DFT results

[GGA-PBEsol] Y4HfZr3O14 in R-3m, +1.5% biaxial strain in the (0001) plane: computed bandgap = 2.9 eV
[HSE] HgMgTe2 in P3m1: computed bandgap = 1.0 eV